{"formula": "BiSe", "sg": "P21/c", "xc": "PBE+D3(BJ)", "density [g/cm³]": 8.072, "mean distance to the nearest neighbour [Å]": 2.755, "lattice constant a [Å]": 5.845, "lattice constant b [Å]": 6.887, "lattice constant c [Å]": 8.284, "β of the conventional cell [°]": 134.7, "experiment": "BiSe (nevskite, P-3m1): density 8.31 g/cm³ (from X-ray cell)"}
{"formula": "hexagonal CrSi₂", "case": "pressure: 4.5 GPa", "xc": "optB88-vdW", "lowest optical phonon at the zone centre (negative if imaginary) [cm⁻¹]": 211.5}
{"formula": "tetragonal CaTiO₃", "case": "-2.4% (001) biaxial strain", "xc": "r2SCAN", "energy relative to the unstrained cell [meV/atom]": 14.76, "mean in-plane stress, positive in tension [GPa]": -8.727}
{"formula": "tetragonal CsAg₂In₂As₃", "sg": "P4̄m2", "xc": "PBEsol", "lattice constant a [Å]": 4.414, "lattice constant c [Å]": 10.73, "density [g/cm³]": 6.380, "mean distance to the nearest neighbour [Å]": 2.787, "shortest distance from In to its first shell of neighbours [Å]": 2.736, "longest distance from In to its first shell of neighbours [Å]": 3.134}